Calculated properties

- FeSbO4 (space group I4_1md, No. 109), temperature: 300: Boltzmann equation in PET-OMat, on a structure that the potential relaxed and DFT didn't isotropic average of the lattice thermal conductivity κ_l at 300 K from MLP-based BTE calculations 20.11 W m⁻¹ K⁻¹, BTE-calculated κ_latt in the direction of easiest heat flow at 300 K (ML interatomic potential) 25.03 W m⁻¹ K⁻¹, lowest principal lattice thermal conductivity (LTC) at 300 K from a phonon BTE calculation with a machine learning potential (MLP) 17.65 W m⁻¹ K⁻¹, κ_ph anisotropy ratio (max/min, 300 K, MLFF + BTE) 1.42, average isotopically pure lattice thermal conductivity at 300 K (BTE, machine-learning potential) 20.22 W m⁻¹ K⁻¹, phonon ⟨Γ/ω⟩ at 300 K (MLIP, BTE) 1.12 %